First-principles data

## bare amorphous HfO2, reaction Ru(tmm)(CO)3 → Ru(tmm)(CO)2* + CO (Ru(tmm)(CO)3 = tricarbonyl(trimethylenemethane)ruthenium) at a full inhibitor layer of (dimethylamino)trimethylsilane (bound by SiMe3(NMe2) → SiC3H9* + C2H6N*; 0.8 per nm²), 1.19 nm² cell, gas at 10 Pa
transition-state theory on r²SCAN+rVV10 results
remark: not checked against measurements; one patch of a glass that a learned potential made; with estimated vibrations
log10 of the site-normalised net rate (s⁻¹) at 150 °C, parallel reactions not considered: -8.8
log10 of the site-normalised net rate (s⁻¹) at 250 °C, parallel reactions not considered: -7.3
log10 of the site-normalised net rate (s⁻¹) at 350 °C, parallel reactions not considered: -6.2

## bare TiN(100), reaction Mo(cht)(CO)3 → C10H7MoO3* + H* (by C-H scission, on the surface's metal atoms; Mo(cht)(CO)3 = tricarbonyl(cycloheptatriene)molybdenum) at a full inhibitor layer of trimethoxy(propyl)silane (bound by Si(nPr)(OMe)3 → SiC5H13O2* + CH3O*; 1.7 per nm²), less one molecule per cell,, 1.78 nm² cell, gas at 10 Pa
transition-state theory on rev-vdW-DF2//r²SCAN+rVV10 results
remark: not checked against measurements; assumes that the H is carried off; from a constrained structure, not a true saddle; its electronic state is in doubt; with estimated vibrations
log10 of the site-normalised net rate (s⁻¹) at 150 °C, parallel reactions not considered: -6.6
log10 of the site-normalised net rate (s⁻¹) at 250 °C, parallel reactions not considered: -5.2
log10 of the site-normalised net rate (s⁻¹) at 350 °C, parallel reactions not considered: -4.9

## bare copper(111), reaction [C6H5O]* + HfCl4 → Cl* + [C6H5O]HfCl3 at a full inhibitor layer of phenol (bound by phenol → C6H5O* + ½ H2; 4.7 per nm²), less one molecule per cell,, A = 1.48 nm², P = 10 Pa
transition-state theory on r²SCAN+rVV10 results
remark: not checked against measurements; no saddle was found; the products lie above the transition state; with estimated vibrations
log10 of the site-normalised net rate (s⁻¹) at 150 °C, parallel reactions not considered: 4.2
log10 of the site-normalised net rate (s⁻¹) at 250 °C, parallel reactions not considered: 4.1
log10 of the site-normalised net rate (s⁻¹) at 350 °C, parallel reactions not considered: 4.1

## bare ruthenium(0001), reaction Ru(EtCp)2 → C14H17Ru* + H* (by C-H scission; Ru(EtCp)2 = bis(ethylcyclopentadienyl)ruthenium) at a full inhibitor layer of CF3C2H4SH (bound by CF3C2H4SH → C3H4SF3* + ½ H2; 5.7 per nm²), A = 1.57 nm², P = 10 Pa
transition-state theory on rev-vdW-DF2//r²SCAN+rVV10 results
remark: not checked against measurements; from a constrained structure, not a true saddle; the final products' energy is unknown; with estimated vibrations
log10 of the site-normalised net rate (s⁻¹) at 150 °C, parallel reactions not considered: -80.4
log10 of the site-normalised net rate (s⁻¹) at 250 °C, parallel reactions not considered: -65.3
log10 of the site-normalised net rate (s⁻¹) at 350 °C, parallel reactions not considered: -55.0

## Si(100)-(2×1), with one H on each dimer atom, reaction Hf(OiPr)4 → HfC12H28O4(H)* (in which the surface's Si-H bond parts, with what it took from the surface in brackets; Hf(OiPr)4 = tetraisopropoxohafnium), 2.36 nm² cell, gas at 10 Pa
transition-state theory on ωB97M-V//r²SCAN+rVV10 results
remark: r2SCAN+rVV10 missed its lab check on sticking probabilities; other bonds change too; the product can fall back, so it assumes a further step that takes 1 s; with estimated vibrations
log10 of the site-normalised net rate (s⁻¹) at 150 °C, parallel reactions not considered: -8.5
log10 of the site-normalised net rate (s⁻¹) at 250 °C, parallel reactions not considered: -10.1
log10 of the site-normalised net rate (s⁻¹) at 350 °C, parallel reactions not considered: -11.2
log10 of the site-normalised net rate (s⁻¹) at 450 °C, parallel reactions not considered: -11.9

## a-SiO<sub>2</sub> with an OH site density of 4.1 sites/nm², reaction AlHMe2 → AlC2H6* + H* (AlHMe2 = hydridodimethylaluminium), A = 1.45 nm², P = 10 Pa
transition-state theory on optB88-vdW//r²SCAN+rVV10 results
remark: r2SCAN+rVV10 missed its lab check on sticking probabilities; one patch of a glass that a learned potential made; the slab has a lower form; with estimated vibrations
log10 of the site-normalised net rate (s⁻¹) at 150 °C, parallel reactions not considered: -0.3
log10 of the site-normalised net rate (s⁻¹) at 250 °C, parallel reactions not considered: 0.1
log10 of the site-normalised net rate (s⁻¹) at 350 °C, parallel reactions not considered: -0.1
log10 of the site-normalised net rate (s⁻¹) at 450 °C, parallel reactions not considered: -0.3

## bare W(110), reaction Mo(cht)(CO)3 → Mo(cht)(CO)2* + CO* (Mo(cht)(CO)3 = tricarbonyl(cycloheptatriene)molybdenum) at a full inhibitor layer of butanethiol (bound by BuSH → C4H9S* + ½ H2; 6.1 per nm²), 1.48 nm² cell, gas at 10 Pa
transition-state theory on rev-vdW-DF2//r²SCAN+rVV10 results
remark: not checked against measurements; from a constrained structure, not a true saddle; its electronic state is in doubt; the final products' energy is unknown; the inhibitors move aside, over an unknown barrier; with estimated vibrations
log10 of the site-normalised net rate (s⁻¹) at 150 °C, parallel reactions not considered: -97.6
log10 of the site-normalised net rate (s⁻¹) at 250 °C, parallel reactions not considered: -79.8
log10 of the site-normalised net rate (s⁻¹) at 350 °C, parallel reactions not considered: -67.6

## bare molybdenum(110), reaction C3H9Si* → CH3* + C2H6Si* at a full inhibitor layer of (diethylamino)trimethylsilane (bound by SiMe3(NEt2) → C4H10N* + SiC3H9*; 1.3 per nm²), lateral cell area: 1.54 nm²
transition-state theory on optB88-vdW//r²SCAN+rVV10 results
remark: r2SCAN+rVV10 missed its lab check on layers' densities and losses; faster ways of decomposing weren't searched; the product can fall back, so it assumes a further step that takes 1 s; the products may lie far above their lowest places; with estimated vibrations
log10 of the site-normalised net rate (s⁻¹) at 150 °C, parallel reactions not considered: -0.5
log10 of the site-normalised net rate (s⁻¹) at 250 °C, parallel reactions not considered: -0.5
log10 of the site-normalised net rate (s⁻¹) at 350 °C, parallel reactions not considered: -0.5
log10 of the site-normalised net rate (s⁻¹) at 450 °C, parallel reactions not considered: -0.5